Calculated properties

Compound, System, Theory, Remark, Result
SiF3I* → SiF2I* + F* on the Si-terminated (10-11) surface of hexagonal MoSi2, -, rev-vdW-DF2, "this method missed its lab check; a lower path, on which other bonds change too, may exist; further bonds break past the saddle", Ea from the adsorbed reactant 1.08 eV; ETS relative to the gas-phase reactant 0.73 eV
reaction ScCpCl* → ScCl* + (Cp)* on Al/Sc-terminated Al3Sc(111), -, optB88-vdW//rev-vdW-DF2, the same calculation in rev-vdW-DF2 missed its lab check; DFT didn't follow the whole path, Ea from the adsorbed reactant 1.67 eV
the reaction Ru(C2H5)Cp(CO)2* → Ru(C2H4)Cp(CO)2* + H* on Ru(0001) precovered with 5.0 C2H5 per nm², 1.59 nm² cell, RPBE//rev-vdW-DF2, "the layer rearranges into a higher form than its reference, and a lower one may exist; the search may have missed a lower arrangement of the layer; the reactant is unbound in this method, so this means little", Ea from the adsorbed reactant 1.37 eV
dissociation of adsorbed AlCl3F into adsorbed AlCl2F and Cl on the Al/Ir-terminated IrAl(110) surface, -, r2SCAN+rVV10//rev-vdW-DF2, the same calculation in rev-vdW-DF2 missed its lab check, Ea from the adsorbed reactant 0.55 eV
dissociation of adsorbed CHCHCHC into adsorbed CHCHC and CH on Si-terminated ZrSi2(021) (lattice parameters c < a < b), -, r2SCAN+rVV10//rev-vdW-DF2, the same calculation in rev-vdW-DF2 missed its lab check, Ea from the adsorbed reactant 1.30 eV
reaction (Cp)* → CHCHCHCHCH* on Co/Si-terminated CoSi(100), -, RPBE//rev-vdW-DF2, "the barrier may be too low, as DFT didn't follow the whole path", Ea from the adsorbed reactant 1.15 eV
formation of Al(N(CH3)2)* and H* from AlH(N(CH3)2)* on the NiAl(110) surface terminated by Al and Ni atoms, -, rev-vdW-DF2, this method missed its lab check, Ea from the adsorbed reactant 0.31 eV
reaction Ir(Me-amd)(CO)* → Ir(CO)* + Me-amd* on Ir(111), "Me-amd: N,N'-dimethylacetamidinate", rev-vdW-DF2, this method missed its lab check, Ea from the adsorbed reactant 0.23 eV
SiI3CH3(a) → SiI2CH3(a) + I(a) on the Cu(111) facet, -, rev-vdW-DF2, this method missed its lab check, Ea from the adsorbed reactant 0.05 eV; ETS relative to the gas-phase reactant -0.81 eV
elementary step NH2NH* → NHNH* + H* on the N-terminated (10-11) surface of ε-phase TaN, -, RPBE//rev-vdW-DF2, -, Ea from the adsorbed reactant 0.56 eV
MoO2F2(a) → MoOF2(a) + O(a) on the Mo(110) facet, -, optB88-vdW//rev-vdW-DF2, the same calculation in rev-vdW-DF2 missed its lab check; it probably has a faster way to split, Ea from the adsorbed reactant 0.18 eV; ETS relative to the gas-phase reactant -3.90 eV
Ti(CH3C(CH2)CH3)Br3* → TiBr3* + CH3C(CH2)CH3* on the Al-terminated Al3Ti(110) surface, -, r2SCAN+rVV10//rev-vdW-DF2, the same calculation in rev-vdW-DF2 missed its lab check; may include the slab's own magnetism, Ea from the adsorbed reactant 0.44 eV
breakdown of CH2CNC already adsorbed on rhodium (111) into CH2C* and CN*, -, optB88-vdW//rev-vdW-DF2, the same calculation in rev-vdW-DF2 missed its lab check, Ea from the adsorbed reactant 0.55 eV
elementary step CH2CHCH2* + * → CH2CCH2* + H* on NiSi2(111) with Si termination, -, rev-vdW-DF2, this method missed its lab check, Ea from the adsorbed reactant 1.29 eV
the reaction N2* → 2 N* on Si-terminated C54-TiSi2(111), -, RPBE//rev-vdW-DF2, -, Ea from the adsorbed reactant 1.20 eV; ETS relative to the gas-phase reactant 1.29 eV
breakdown of Al(CH3)3 already adsorbed on Al/Rh-terminated RhAl(110) into Al(CH3)2* and CH3*, -, RPBE//rev-vdW-DF2, -, Ea from the adsorbed reactant 0.02 eV; ETS relative to the gas-phase reactant -0.40 eV
splitting of SiH2OH* into SiH2* and OH* on the Mo3Si(110) surface with silicon as the outermost layer, -, rev-vdW-DF2, this method missed its lab check, Ea from the adsorbed reactant 0.27 eV
elementary step Al(CH3)2Cl* + * → Al(CH3)2* + Cl* on Al3Ta(110) with Al termination, -, r2SCAN+rVV10//rev-vdW-DF2, the same calculation in rev-vdW-DF2 missed its lab check; the saddle is mainly another motion than the bond's breaking, Ea from the adsorbed reactant 0.62 eV; ETS relative to the gas-phase reactant -1.07 eV
"Ni–O bond cleavage in adsorbed NiO on Ni(111), leaving Ni* and O*", -, optB88-vdW//rev-vdW-DF2, the same calculation in rev-vdW-DF2 missed its lab check; the saddle has no imaginary mode on a rigid slab, Ea from the adsorbed reactant 0.09 eV
elementary step CH2CHCH* + * → CHCHCH* + H* on TaSi2(10-12) with Si termination, -, rev-vdW-DF2, this method missed its lab check, Ea from the adsorbed reactant 0.67 eV
"loss of one F atom from adsorbed SiFI2 to the surface, forming SiI2* and F*, on Si-terminated WSi2(112) in the tetragonal phase", -, RPBE//rev-vdW-DF2, the surface itself rearranges, Ea from the adsorbed reactant 0.82 eV
reaction Hf(HN(CH3)2)(N(CH3)2)N* → Hf(N(CH3)2)N* + HN(CH3)2* on Hf/N-terminated HfN(100), -, RPBE//rev-vdW-DF2, the program warned about an electronic state, Ea from the adsorbed reactant 1.09 eV
"surface reaction HCHO_ads → HCO_ads + H_ads on CoSi2(110), Co/Si termination", -, r2SCAN+rVV10//rev-vdW-DF2, the same calculation in rev-vdW-DF2 missed its lab check, Ea from the adsorbed reactant 0.88 eV; ETS relative to the gas-phase reactant -1.30 eV